DFT results

Crystal	Case	Method	Remark	Hf 4f7/2 core-electron binding energy (CEBE) from the adsorbate-free substrate's vacuum level on a scale anchored to one measured line [eV]
hydroxylated monoclinic HfO2(-111), with 2.3 terminal OH and 2.3 bridging OH per nm²	surface Hf atom (bonded to 6 O and H; 1.6 Å below the adsorbate-free surface's top heavy atom; one of 2 alike) beside intact adsorbed SiH4, coverage 0.76 per nm²	PBEsol ΔSCF on r2SCAN+rVV10 geometries	its lab check passed, but had no case like this; its calibration, in a metal, may not carry over; less sure for a transition metal in a compound	21.03